DFT results

Task: estimate the HSE06 hybrid DFT result for Br1 Cl3 Cs2 In1 K1 (Pm) (remark: doubtful: it includes the strain energy of another functional's geometry).
Answer: ΔE_mix vs. P2/m Cs2KInBr4 and P2/m Cs2KInCl4 3.575 meV atom⁻¹

Task: estimate the DFT (PBEsol) result for Br2 Cl2 Cs2 In1 K1 (P2/m) (remark: doubtful: the cell and its end members may not have kept one structure).
Answer: ΔE_mix vs. P2/m Cs2KInBr4 and P2/m Cs2KInCl4 10.54 meV atom⁻¹